Simulation summary

formula	space group	case	method	result
YLa₂Sb₃O₈I₂	I4mm	-	DFT (PBEsol)	ΔE_mix vs. P4/mmm LaY₂O₄I and P4/mmm LaSb₂O₄I -22.00 meV per atom; hole conductivity effective mass (directional harmonic mean) 0.894 m_e
MgPt6Sn	P4/mmm	neutral Pt-on-Sn antisite, 32-atom cell	DFT (r2SCAN)	electronic density of states near the Fermi level (within about 0.4 eV) 0.771 states/eV per atom